Simulation summary

Crystal; Case; Theory; Remark; Result
amorphous SiO2 network; reaction Si-O + HF → Si-F + H-O of one molecule with one Si-O bond, precursor state, intact molecule beside a representative 1.63 Å bond in a 126° Si–O–Si bridge, target Si bound to 4 O, departing O to 2 Si; r²SCAN+rVV10; a learned potential made the glass; "Si···O separation of the attacked centre and the leaving atom 1.63 Å; distance between the attacked Si and the F of the molecule 3.75 Å; separation between the incoming molecule's F and the transferred H 0.95 Å; O(leaving)–H(transferred) distance 3.21 Å"
SiO2 (amorphous, Si:OH = 6:1, model formula Si36O75H6); reaction Si-OH + H2 → Si-H + H2O of one molecule with one Si-OH bond, at one 1.6 Å bond picked for a low product, with the attacked Si bonded to 4 O, and the leaving O to 1 H and 1 Si at an angle of 118° to the bond, with the molecule beside it, before it reacts; r²SCAN+rVV10; the glass is a bond-switching model; "Si···O separation of the attacked centre and the leaving atom 1.60 Å; d(Si–H) between the attacked atom and the attacking atom from the molecule 4.78 Å; d(H_attacking–H_transferred) 0.75 Å; O(leaving)–H(transferred) distance 5.43 Å"
porous organosilicate glass (SiCOH) with two methyl groups to three Si (modelled as Si27C18O45H54); reaction Si-O + HCl → Si-Cl + H-O of one molecule with one Si-O bond, at one 1.63 Å bond picked for a low transition state, with the attacked Si bonded to 3 O and 1 C, and the leaving O to 2 Si at an angle of 144° to the bond, with the molecule beside it, before it reacts; r²SCAN+rVV10; the glass is a bond-switching model; "Si···O separation of the attacked centre and the leaving atom 1.63 Å; distance between the attacked Si and the Cl of the molecule 4.15 Å; separation between the incoming molecule's Cl and the transferred H 1.30 Å; O(leaving)–H(transferred) distance 4.58 Å"
amorphous MgSiO3 network; reaction Si-O + H2O → Si-OH + H-O of one molecule with one Si-O bond, precursor state, intact molecule beside a representative 1.62 Å bond in a 122° Si–O–Si bridge, target Si bound to 4 O, departing O to 2 Si; r²SCAN+rVV10; "a learned potential made the glass; other bonds change too"; "Si···O separation of the attacked centre and the leaving atom 1.64 Å; distance between the attacked Si and the O of the molecule 3.30 Å; separation between the incoming molecule's O and the transferred H 0.99 Å; O(leaving)–H(transferred) distance 1.79 Å"
amorphous Hf2Si2O5N2; reaction Si-O + H2O → Si-OH + H-O of one molecule with one Si-O bond, at one 1.7 Å bond picked as typical, with the attacked Si bonded to 3 O and 1 N, and the leaving O to 2 Si and 1 Hf at angles of 121° and 127° to the bond, in the product; r²SCAN+rVV10; "a learned potential made the glass; other bonds change too"; "Si···O separation of the attacked centre and the leaving atom 3.15 Å; distance between the attacked Si and the O of the molecule 1.72 Å; separation between the incoming molecule's O and the transferred H 2.47 Å; O(leaving)–H(transferred) distance 0.99 Å"
amorphous Si2N2O network; reaction Si-O + NH3 → Si-NH2 + H-O of one molecule with one Si-O bond, before reaction, with the molecule sitting by one 1.63 Å bond chosen for a low TS, where the attacked Si has bonds to 3 O and 1 N, and the leaving O to 2 Si with a bond angle of 122°; r²SCAN+rVV10; a learned potential made the glass; "Si···O separation of the attacked centre and the leaving atom 1.69 Å; distance between the attacked Si and the N of the molecule 1.94 Å; separation between the incoming molecule's N and the transferred H 1.02 Å; O(leaving)–H(transferred) distance 2.39 Å"
carbon-doped oxide (SiCOH) with one CH3 per Si (amorphous Si22C22O33H66 model); reaction Si-O + HBr → Si-Br + H-O of one molecule with one Si-O bond, product of attack on Si bonded to 3 O and 1 C at one representative 1.63 Å bond, displacing O bonded to 2 Si at 133° to that bond; r²SCAN+rVV10; the glass is a bond-switching model; "Si···O separation of the attacked centre and the leaving atom 3.35 Å; distance between the attacked Si and the Br of the molecule 2.21 Å; separation between the incoming molecule's Br and the transferred H 3.44 Å; O(leaving)–H(transferred) distance 0.97 Å"
organosilicate glass (SiCOH) with one methyl group to three Si (modelled as Si30C10O55H30); reaction Si-O + H2O → Si-OH + H-O of one molecule with one Si-O bond, at one 1.64 Å bond picked for a low transition state, with the attacked Si bonded to 3 O and 1 C, and the leaving O to 2 Si at an angle of 124° to the bond, with the molecule beside it, before it reacts; r²SCAN+rVV10; the glass is a bond-switching model; "Si···O separation of the attacked centre and the leaving atom 1.64 Å; distance between the attacked Si and the O of the molecule 3.80 Å; separation between the incoming molecule's O and the transferred H 0.97 Å; O(leaving)–H(transferred) distance 3.11 Å"
borosilicate glass with an atomic ratio B:Si = 4:15 (modeled as Si30B8O72); reaction Si-O + H2O → Si-OH + H-O of one molecule with one Si-O bond, at one typical 1.63 Å bond of the attacked SiO4 unit, leaving O shared by 2 Si with a bond angle of 140°, product-state values; r²SCAN+rVV10; the glass is a bond-switching model; "Si···O separation of the attacked centre and the leaving atom 3.77 Å; distance between the attacked Si and the O of the molecule 1.61 Å; separation between the incoming molecule's O and the transferred H 3.16 Å; O(leaving)–H(transferred) distance 0.97 Å"
amorphous HfSiO4 network; reaction Si-O + H2O → Si-OH + H-O of one molecule with one Si-O bond, at one typical 1.62 Å bond of the attacked SiO4 unit, leaving O shared by 2 Si with a bond angle of 140°, product-state values; r²SCAN+rVV10; "a learned potential made the glass; other bonds change too"; "Si···O separation of the attacked centre and the leaving atom 3.99 Å; distance between the attacked Si and the O of the molecule 1.66 Å; separation between the incoming molecule's O and the transferred H 1.61 Å; O(leaving)–H(transferred) distance 0.99 Å"
amorphous Si40O70 (SiOₓ, x = 1.75); reaction Si-O + HF → Si-F + H-O of one molecule with one Si-O bond, precursor state, intact molecule beside a representative 1.62 Å bond in a 125° Si–O–Si bridge, target Si bound to 4 O, departing O to 2 Si; r²SCAN+rVV10; the glass is a bond-switching model; "Si···O separation of the attacked centre and the leaving atom 1.62 Å; distance between the attacked Si and the F of the molecule 3.60 Å; separation between the incoming molecule's F and the transferred H 0.95 Å; O(leaving)–H(transferred) distance 3.50 Å"
phosphosilicate glass (PSG) with P:Si = 1:8 (Si32P4O74 model); reaction Si-O + H2 → Si-H + H-O of one molecule with one Si-O bond, in the product structure for one 1.63 Å bond of the attacked SiO4 unit, selected for low transition-state energy, the leaving O bridging 2 Si at an angle of 132°; r²SCAN+rVV10; the glass is a bond-switching model; "Si···O separation of the attacked centre and the leaving atom 2.70 Å; d(Si–H) between the attacked atom and the attacking atom from the molecule 1.45 Å; d(H_attacking–H_transferred) 2.34 Å; O(leaving)–H(transferred) distance 0.96 Å"